DFT results

## bixbyite In2O3 [Ia-3], Zn on In's site next to interstitial H, charge 0, on the In site with 6 O at 2.13 to 2.23 Å
r2SCAN results
remark: such values missed their lab check, which had only other elements
initial-state In 3d core-level binding energy shift relative to pristine bulk for an atom 3.3 Å from the defect center (3rd highest value among 3 inequivalent site types at that distance): 0.02 eV
ΔEB(In 3d) relative to the perfect crystal (initial state, mean of 2 atoms 3.3 Å from the defect centre, 2nd highest value among 3 kinds of site there): 0.10 eV
initial-state In 3d ΔBE referenced to the defect-free host (1 atom, distance to defect center 3.3 Å, algebraic maximum over 3 nonequivalent sites at that distance): 0.23 eV
initial-state ΔBE(In 3d) vs. defect-free crystal (single atom at r = 3.4 Å from defect center): 0.00 eV
initial-state ΔBE(In 3d) vs. defect-free crystal (single atom at r = 4.0 Å from defect center): -0.14 eV

## Ga1 In1 O4 Zn1 [P2/m], vacancy on the In sublattice adjacent to a substitutional Si impurity at the Ga site, Ga/Zn row ordering, q = -2, In site with 6 In–O bonds of 2.15–2.21 Å
r2SCAN results
remark: such values missed their lab check, which had only other elements
initial-state ΔBE(In 3d) vs. defect-free crystal (single atom at r = 2.8 Å from defect center): -0.73 eV
initial-state ΔBE(In 3d) vs. defect-free crystal (single atom at r = 3.6 Å from defect center): -0.95 eV
initial-state ΔBE(In 3d) vs. defect-free crystal (single atom at r = 4.2 Å from defect center): -0.83 eV
initial-state ΔBE(In 3d) vs. defect-free crystal (single atom at r = 4.3 Å from defect center): -0.95 eV
initial-state ΔBE(Zn 2p) vs. defect-free crystal (single atom at r = 4.4 Å from defect center): -0.17 eV
initial-state ΔBE(Ga 2p) vs. defect-free crystal (single atom at r = 4.4 Å from defect center): -0.10 eV